First-principles data

Task: estimate the r²SCAN result for β-lead(IV) oxide (P4_2/mnm, #136).
Answer: cell length a 4.993 Å, lattice parameter c 3.413 Å, ρ 9.335 g/cm3, mean nearest-neighbour distance 2.170 Å, d_min(Pb–first shell) 2.170 Å and maximum distance from Pb to its first-shell neighbors 2.183 Å
Measurements on it find a = 4.946, c = 3.379 Å (rutile) and a density of 9.42 g/cm³ (plattnerite (rutile type)).

Task: estimate the r²SCAN result for RhV7 (I4/mmm, #139).
Answer: cell length a 4.209 Å, lattice parameter c 11.93 Å, ρ 7.217 g/cm3, mean nearest-neighbour distance 2.549 Å, d_min(V–first shell) 2.535 Å and maximum distance from V to its first-shell neighbors 3.041 Å